PBEsol ΔSCF on r²SCAN+rVV10 geometries run on α-cristobalite SiO₂(101) surface with 4.9 single silanol groups per nm², N atom (in C6H17N2OZr; bonded to 2 C and Zr; one of 2 alike) of the adsorbed product of the step O-Zr(NEtMe)3* + H2O → O-Zr(NEtMe)2(OH)* + HNEtMe (earlier: Zr(NEtMe)4 binds at O-H and loses NEtMe as HNEtMe), at a coverage of 0.61/nm² (remark: not checked against measurements; the product may have lower forms) finished: shift in nitrogen 1s binding energy from that of nitrogen bonded to 2 C and Zr in gaseous tetrakis(ethylmethylamino)zirconium = 0.07 eV